| compound | space group | system | functional | remark | result |
|---|---|---|---|---|---|
| Nb4FeSi | P4/mcc | - | r2SCAN meta-GGA | - | bulk modulus B0 187 GPa |
| Sr2O(CN2) | R-3m | - | G0W0 with spin-orbit coupling | - | calculated electronic band gap 5.87 eV |
| YPd2Ga | Pnma | (101) surface | r2SCAN meta-GGA | on (101), with the saddle 0.86 eV below the gas | r2SCAN H2S(g) dissociative chemisorption barrier 0.00 eV |
| Ca2Ti3O8 | C2/m | - | HSEsol | - | E_form -3.36 eV atom⁻¹ |
| Sc5Te2 | Cmcm | - | r2SCAN+rVV10 | - | bulk modulus B0 72 GPa |
| Al31Si16BiTe16 | P2 | - | HSEsol | - | volume 26.1 Å3/atom |
| Cd3(PO4)2 | P21/c | (13-1) surface | r2SCAN meta-GGA | - | γ_surf 0.71 J/m2 |
| Er2CdS4 spinel | - | - | r2SCAN+rVV10 | - | E_form -1.96 eV atom⁻¹ |